crystal  symmetry  system  method  remark  result
Sc₄Pt₂AgCu  R3̄m, rhombohedral  neutral platinum vacancy defect, supercell size: 32 atoms  BEEF-vdW  -  mean density of states in a window of roughly ±0.4 eV centred on EF 0.793 states/eV per atom
ZrNbCN  P4mm  Hf substituting for Nb (next to 1 C and 5 N), 12.5% Hf  PBEsol  -  mean density of states in a window of roughly ±0.4 eV centred on EF 0.342 states/eV per atom
Yb₄Rh₇Sb₆  Im3̄m, cubic  -  HSE06  -  mean density of states in a window of roughly ±0.4 eV centred on EF 0.302 states/eV per atom
ZrIr₂Ni  P4/mmm, tetragonal  hafnium substitutional on zirconium, doped with 25% hafnium  HSE06  -  mean density of states in a window of roughly ±0.4 eV centred on EF 0.529 states/eV per atom
L21 MnCo₂Al  -  molybdenum substitutional on manganese, site fraction 1/8  r2SCAN  -  mean density of states in a window of roughly ±0.4 eV centred on EF 0.567 states/eV per atom; degree of spin polarisation around EF 36.50 %; net magnetic moment of the simulation cell (spin only) 31.3 μB; largest atomic spin magnetic moment 3.054 μB
Sr₂TiOsO₆  Fm3̄m, cubic  neutral oxygen vacancy defect, supercell size: 40 atoms  HSE06  doubtful: the run may have ended in a false, metastable or unconverged electronic or spin state  mean density of states in a window of roughly ±0.4 eV centred on EF 0.357 states/eV per atom
Zr₃Ti₂Pt₃  P6₃/mcm, hexagonal  neutral platinum vacancy defect, supercell size: 32 atoms  PBEsol  -  mean density of states in a window of roughly ±0.4 eV centred on EF 1.121 states/eV per atom
PtNiCu2  P4mm  -  r2SCAN  -  mean density of states in a window of roughly ±0.4 eV centred on EF 0.761 states/eV per atom
Fe₅GaP  P4/mmm, tetragonal  -  PBEsol  -  mean density of states in a window of roughly ±0.4 eV centred on EF 0.817 states/eV per atom; degree of spin polarisation around EF -61.46 %; largest atomic spin magnetic moment 2.340 μB
Hf₄ZrC₄N  R3m, rhombohedral  titanium substitutional on zirconium, site fraction 1/4  PBEsol  -  mean density of states in a window of roughly ±0.4 eV centred on EF 0.171 states/eV per atom
Mo₂CoNi  P4/mmm, tetragonal  neutral cobalt on the molybdenum site, supercell size: 32 atoms  r2SCAN  -  mean density of states in a window of roughly ±0.4 eV centred on EF 0.754 states/eV per atom; degree of spin polarisation around EF 13.40 %; net magnetic moment of the simulation cell (spin only) 9.078 μB; largest atomic spin magnetic moment 1.739 μB
LaZnSi  P6₃/mmc, hexagonal  -  MN15-L  -  mean density of states in a window of roughly ±0.4 eV centred on EF 0.595 states/eV per atom